DFT results

Crystal & Space group & Case & Functional & Remark & E$_f$ [eV/atom] \\
\hline
CdHgZn6S8 & P3m1 & - & GGA-PBEsol & - & -0.7 \\
SnZnS$_3$ & P3m1, No. 156 & initialized in the P3m1 phase & revPBE+D3 & doubtful: it includes the strain energy of another functional's geometry & -0.6 \\
Zn$_2$Fe$_2$OF$_6$ & Fd$\bar{3}$m, No. 227 & - & PBE+U & - & -2.3 \\
VCrO$_4$ & Cmmm, No. 65 & initialized in the P2/m phase & GGA-PBE & - & -2.1 \\
GeSiO4 & Cc & - & GGA-PBE & - & -2.1 \\
TiSc$_5$N$_6$ & P$\bar{3}$m1, No. 164 & - & r2SCAN meta-GGA & doubtful: it includes the strain energy of another functional's geometry & -2.2 \\
Ag3AsO3 & R3c & - & AM05 & doubtful: it includes the strain energy of another functional's geometry & -0.5 \\
RuCo$_3$Si$_4$ & R3, No. 146 & - & DFT-LDA & doubtful: it includes the strain energy of another functional's geometry & -0.7 \\
Ga$_2$PbH$_2$ & P$\bar{3}$m1, No. 164 & - & SCAN & - & 0.3 \\
HfGeO$_4$ & P$\bar{4}$m2, No. 115 & - & GGA-PBE & - & -2.3 \\
Li2MnV3O8 & P63mc & - & GGA-PBE & - & -2.2 \\
Hf$_3$SnGe$_4$ & P$\bar{4}$3m, No. 215 & - & MACE-MPA-0 (machine-learned potential) & - & 0.4 \\
Al$_3$BiSc$_2$O$_9$ & Cmmm, No. 65 & - & MACE-MPA-0 (machine-learned potential) & - & -2.7 \\
GaAlZr$_{10}$Sb$_6$ & P$\bar{3}$1m, No. 162 & - & r2SCAN meta-GGA & - & -0.8 \\
TiHfSr$_2$O$_6$ & P4/mmm, No. 123 & - & GGA-PBEsol & - & -3.4 \\
GaIn$_3$Te$_4$ & I422, No. 97 & - & DFT-LDA & - & -0.2 \\
InGa3O6 & R-3 & - & MACE-MPA-0 (machine-learned potential) & - & -1.9 \\
AuGaO2 & P4/mmm & - & DFT-LDA & - & -0.6 \\
ZnMgSe$_2$ & P3m1, No. 156 & - & vdW-DF-cx & - & -0.9 \\
WRbN$_2$F & P4/mmm, No. 123 & - & r2SCAN meta-GGA & - & -0.9 \\
Ga2Al2N3As & Pm & - & DFT-LDA & - & -0.8 \\
PbBa$_4$O$_5$ & I4/mmm, No. 139 & - & MS2 & doubtful: it includes the strain energy of another functional's geometry & -2.3 \\
VTlCsO$_3$ & Cmcm, No. 63 & - & PBE+U & - & -2.0 \\
SnCd2F6 & Cmmm & - & GGA-PBE & - & -2.2 \\